Calculated properties

six-coordinate site of α-AlF₃(011̄2), reaction Al* + F* + CH3COOH(g) → Al(CH3COO)* + HF(g) at a top Al atom (originally bonded to 6 F), 1.92 nm² surface cell
functional: ωB97M-V//r2SCAN+rVV10
remark: not checked against measurements
energy of reaction for ligand uptake: -1.28 eV

γ-InSe (R3m) with Cd on 3.12% of the In sites (5.3×10²⁰ cm⁻³), bulk layered crystal, periodic array of neutral dopants, site beside 3 Se and 1 In (in its layer's lower half, along z), at the undoped r2SCAN+rVV10 lattice, site symmetry 3m
functional: r2SCAN+rVV10
remark: not checked against measurements; another form is close in energy, and other methods may prefer it
average Cd nearest-neighbor distance: 2.685 Å
shortest bond length around Cd: 2.663 Å
longest bond length around Cd: 2.753 Å
distance of Cd from the ideal lattice position: 0.09 Å
mean nearest-neighbour distance at the substitution site in the pristine host: 2.680 Å
average linear lattice strain if the cell were allowed to relax: -0.182 %

hydroxylated m-HfO₂(001) at a bridging OH coverage of 7.6 nm⁻², C atom (in C9H17N2Zr; bonded to 3 H, N and Zr) of the adsorbed product of the step O-H* + ZrCp(NMe2)3 → O-Zr(C5H5)(NMe2)2* + HNMe2, 0.95 nm⁻² coverage
functional: r2SCAN on r2SCAN+rVV10 geometries
remark: the product may have lower forms
ground-state QTAIM charge of C: 0.32 e
Bader charge on C in the core-hole state, including the charge of the hole: -0.74 e
number of electrons gained by the adsorbate on core-hole formation from Bader analysis, which overestimates the charge transfer: 0.18

ZrHfO₄ (Pc, No. 7), substitutional aluminum on the hafnium site, M_tot = 2 μ_B at q = +1, M_tot = 1 μ_B at q = 0
functional: DD-r2SCAN
remark: the same atoms are lower as another defect
ΔQ (+1/0): 3.96 amu^½ Å
largest single-atom relaxation between charge states +1 and 0: 0.42 Å

gas-phase dissociation SbCl3(SMe2) → SbCl2(SMe2) + Cl
functional: PBE0-D3(BJ)//ωB97X-D3(BJ)
remark: not checked against measurements
energy required to break the bond at T = 0 K: 3.43 eV

the reaction Cu(CH3N(CH2)CH2CH(CH3)O)* → Cu* + CH3N(CH2)CH2CH(CH3)O* on Al/Cu-terminated θ-CuAl2(101)
functional: rev-vdW-DF2
remark: this method missed its lab check; the surface itself rearranges; an earlier saddle may be higher
ETS − EIS, with the adsorbed reactant as initial state: 0.63 eV

Hf₀.₅Zr₀.₅O₂ in the tetragonal P42/nmc phase with 6.25% barium and 6.25% tungsten substitution on the cation sublattice, unstressed, disorder represented by a single Hf₁₄Zr₁₄Ba₂W₂O₆₄ quasirandom cell
functional: r2SCAN+rVV10
remark: this method missed its lab check; the tetragonal cell is distorted, and is tetragonal only on average
average low-frequency dielectric constant at constant strain: 38.1
lowest principal static dielectric constant at constant strain: 24.3
intermediate principal static dielectric constant at constant strain: 37.4
highest principal static k value at fixed strain: 52.8

the reaction CHCCCHCHO* + O* → CHCCCHCO* + OH* on Ir(100)
functional: r2SCAN+rVV10//rev-vdW-DF2
remark: not checked against measurements
ΔE_rxn (species adsorbed separately): -0.34 eV

zinc-blende GaP (F-43m), Rh on Ga's site, with the pure elements as reservoirs
functional: HSE
remark: a hybrid suits this metal reservoir poorly; not checked against measurements
defect formation energy E^f for a mid-gap Fermi level: 1.42 eV
equilibrium charge state for a mid-gap Fermi level: 0.00 e
formation energy (charge +1, Fermi level at VBM): 1.01 eV
formation energy (charge 0, Fermi level at VBM): 1.42 eV
formation energy (charge -1, Fermi level at VBM): 2.64 eV
formation energy (charge -2, Fermi level at VBM): 4.24 eV

cubic Al (Fm3̄m, No. 225), In impurity on the (111) surface, (332) vicinal, no reconstruction, step B (close-packed, triangular microfacet), 13.1 Å terraces, 1 In/8.5 Å of step
functional: RPBE on rescaled PBEsol geometries
remark: the same calculation in r2SCAN+rVV10 missed its lab check
energetic preference for the best step site over the best terrace site (positive for accumulation at steps): 0.31 eV
step energy change Δβ per unit length (In moved from terrace to step): -36 meV/Å
base-10 logarithm of the occupation of the most favourable step site relative to the most favourable terrace site (dilute Boltzmann approximation, 25 °C): 5.2
base-10 logarithm of the occupation of the most favourable step site relative to the most favourable terrace site (dilute Boltzmann approximation, 200 °C): 3.3
base-10 logarithm of the occupation of the most favourable step site relative to the most favourable terrace site (dilute Boltzmann approximation, 400 °C): 2.3

Si dangling bond backed by two O and one Si near the SiO₂/Si(110) interface, 1.4 Å into the amorphous SiO2 from interface 1, total charge 0, reaction: Si-H + HCl → Si-Cl + H2
functional: HISS + transition-state theory with a kT/h prefactor
remark: one path at one site in one model; the products have a lower arrangement; not checked against measurements
log10(k_rev/s⁻¹) with zero-point energy correction at 125 °C: -8.8
log10(k_rev/s⁻¹) with zero-point energy correction at 400 °C: 0.3

the aqueous oxidation of the Cd-Se bond of Cd(OH)(H2O)2-SeH (a cluster model of CdSe) by Br2, 3 further explicit waters, etchant at 1 mol/L, multistep oxidation
functional: PBE0-D3(BJ)/SMD//B3LYP-D4
remark: this method missed its lab check; the change with temperature is unreliable; rough, as its top isn't a saddle; the metal has fewer neighbors than in many solids, so may react far more easily than its film; the metal may hold too few waters; ωB97M-V's barriers on metals are below measured ones
common logarithm of the transition-state theory (TST) rate per bond per second in 1 molar etchant at 80 °C: 10.0

gaseous Mn(OH)(Me-amd), name: (N,N'-dimethylacetamidinato)(hydroxo)manganese
functional: PBE0-D3(BJ)//ωB97X-D3(BJ)
remark: not checked against measurements
vertical ionization potential: 7.50 eV
first adiabatic ionization energy: 7.08 eV
adiabatic electron affinity (EA_a): 0.02 eV
vertical detachment energy (VDE) of the anion: 0.27 eV

theta-Al2O3 (C2/m), vacancy of O next to a vacancy of O, charge -1, spin 1/2, on the O site with 3 Al at a mean 1.83 Å and the O site with 3 Al at a mean 1.79 Å, about C1 symmetry, nucleus: O with 4 Al at 1.84 to 2.00 Å, 4.42 Å from the atom with the most spin
functional: DD-PBE0 on HSE06 geometries
¹⁷O hyperfine coupling (Axx + Ayy + Azz)/3: -42.7 MHz
¹⁷O anisotropic hfi parameter (A∥ − a)/2: -3.49 MHz
electric quadrupole interaction constant eQV_zz/h of O-17: -0.54 MHz
integrated spin magnetization in the atom's Voronoi volume: 0.029 electrons

plasma-free ALD of Rh onto Rh(100) from (η5-MeC5H4)Rh(η4-1,3-C6H8), O₃ and H₂, dosed in that order, doses: 10 Pa for 2 s then 100 Pa for 10 s then 100 Pa for 10 s, with 5 s purges, chd: 1,3-cyclohexadiene
functional: a mean-field microkinetic model on optB88-vdW//rev-vdW-DF2 (worse than guessing on published processes)
remark: this model missed its lab check; the model has no sink for the precursor's carbon, so any that stays limits growth; saturation is unsure, as dense layers rebuild the surface; the window has gaps
minimum ALD-window substrate temperature (50–400 °C scanned): 100 °C

α-quartz GeO₂ (P3₁21, No. 152), hydrogen-hafnium pair (Hᵢ–Hf(Ge)), charge 0, spin 1/2, about C1 symmetry, nucleus: O with 2 Ge at 1.73 to 1.80 Å, 1.8 Å from the atom with the most spin
functional: HSE
remark: this charge is never the stable one
¹⁷O hyperfine coupling (Axx + Ayy + Azz)/3: -95.5 MHz
¹⁷O anisotropic hfi parameter (A∥ − a)/2: -24.3 MHz
electric quadrupole interaction constant eQV_zz/h of O-17: -6.78 MHz
EFG asymmetry parameter η: 0.77
integrated spin magnetization in the atom's Voronoi volume: 0.147 electrons
site-projected net spin of s character (PAW sphere): 0.011 electrons

cubic AlN (F4̄3m, No. 216), tensile axis ∥ [100], all other σij = 0
functional: r²SCAN
length of the most stretched Al–N bond at 12.5% tensile strain: 1.934 Å
length of the most stretched Al–N bond at 15% tensile strain: 1.947 Å
length of the most stretched Al–N bond at 17.5% tensile strain: 1.961 Å
length of the most stretched Al–N bond at 20% tensile strain: 1.976 Å

the reaction Co(EtCp)* + H* → Co* + EtCpH* on Co/Si-terminated CoSi2(110), EtCpH: 1-ethylcyclopentadiene
functional: RPBE//rev-vdW-DF2
activation barrier from reactants adsorbed at infinite separation: 1.10 eV

zincblende SiGe, vacancy-phosphorus pair (V(Ge)–P(Si)), ordered alloy, total magnetic moment 0 μB for q = -1 and 1 μB for q = -2
functional: DD-r2SCAN
remark: the same atoms are lower as another defect
(-1/-2) charge transition level above the VBM: 1.00 eV
(-1/-2) charge transition level below the CBM: 0.10 eV

amorphous InGaZnO₄ with 6.9 × 10¹⁴ OH groups/cm², reaction O-H* + SnBr4 → O-SnBr3* + HBr (first ligand exchange), 1.16 nm² supercell
functional: r2SCAN+rVV10
remark: not checked against measurements; one patch of a glass that a learned potential made; other bonds change too
ΔE_rxn (separated reactants → separated products): -0.51 eV
ΔE (separated reactants → adsorbed products, before desorption): -0.92 eV
desorption energy of the gas-phase product: 0.41 eV

monoclinic ZrO₂, substitutional silver on the zirconium site, charge 0, spin 1/2, about C1 symmetry, nucleus: Zr with 7 O at 2.05 to 2.29 Å, 2.12 Å from the atom with the most spin
functional: PBEsol on HSE06 geometries
remark: a lower, rearranged state exists; the isotropic part lacks core polarization
b(⁹¹Zr) (axial hf coupling, A∥ = a + 2b): 0.41 MHz

N_O near the a-Al₂O₃/a-InGaZnO₄ interface, 0.4 Å from interface 2 in a-Al₂O₃, coordinated by 2 Al and 2 In
functional: TASK
remark: one site in one model; a metastable level in HSE06; the glass itself may hold the carrier; includes a wider rearrangement of the stack; not converged with the cell's size; an unsure charge correction; the same calculation in HSE06 missed its lab check
+4/+3 trap level above the valence band edge of amorphous InGaZnO₄: 0.73 eV

Ta4N3 (I4/mmm), Au on Ta's site, vacancy-ordered rock-salt structure, the lowest of the inequivalent sites
functional: r²SCAN
remark: not checked against measurements; the ideal crystal is unstable in this method
Au impurity formation energy, referenced to bulk Au and bulk Ta: 3.12 eV

a single Mg adatom at a B step (with a triangular microfacet) of Pt(111)
functional: transition-state theory on r2SCAN+rVV10 with PBEsol's prefactor
remark: this method missed its lab check on barriers; the slab's magnetism may be an artefact; the prefactor is assumed, and may be tenfold off
push-out rate per path for descending the step at 25 °C: 0.55 s⁻¹
push-out rate per path for descending the step at 100 °C: 200 s⁻¹
push-out rate per path for descending the step at 250 °C: 170000 s⁻¹
push-out rate per path for descending the step at 400 °C: 7.1e+06 s⁻¹